Calculated properties

* Li3CuGaAl3Ge8N16(1 -1 1) (No. 1): DFT-r2SCAN (remark: may be polar) γ_surf 1.92 J/m2
* Sm4Re3Al5 (No. 20): DFT-PBEsol (remark: 4f levels left out) calculated energy band gap 0.00 eV
* BiGeSe2I (No. 160): DFT-HSE06 calculated direct band gap 1.64 eV
* Na3Bi2SbSe6 (No. 12): DD-r2SCANH with spin-orbit coupling calculated energy band gap 1.11 eV
* Ba4Mo3S7 (Fm-3m): DFT-r2SCAN calculated energy band gap 1.22 eV
* BaZr2RuS (No. 129): a learned potential, on a structure that the potential relaxed and DFT didn't volume after relaxation with a machine-learning interatomic potential instead of DFT 25.49 Å3/atom, E_f (MLIP energy and geometry, not DFT-relaxed) -0.906 eV/atom, ML-potential decomposition energy (negative if stable, structure relaxed by the potential and not by DFT) 360 meV per atom
* Li3NdOTeSe (P4/nmm), N on O's site: the study of a defect in DD-RSH-CAM (on r2SCAN+rVV10's structures) (remark: 4f levels left out) defect acceptor level above the VBM (DD-RSH-CAM) 0.31 eV, DD-RSH-CAM depth of the defect's deepest level from the nearer band edge 0.31 eV
* Mg7Ti10N18 (C2), interstitial Cu: DFT-r2SCAN volume change on inserting one Cu atom 0.2 Å^3, net cell magnetic moment change ΔM for one added Cu atom 0.00 μB
* CuSc15O24 (R-3): DFT-r2SCAN E_f -3.65 eV/atom
* Ba4TiTe2O12 (No. 166): DFT-r2SCAN E_f -2.48 eV/atom
* zinc blende SiC: DFT-HSE06 magnetic moment 0.00 μ_B/atom
* InVO4 (No. 2), ISPIN = 1: DFT-r2SCAN density 5.68 g/cm^3, cohesive energy 5.28 eV/atom; vs measured: InVO4 (phase not stated): density = 4.61 g/cm³ (crystalline phase)